Task: estimate the r²SCAN result for KMn4Ir2As2 [P4/mmm].
Answer: modulus of elasticity in shear 43 GPa and E-modulus 102 GPa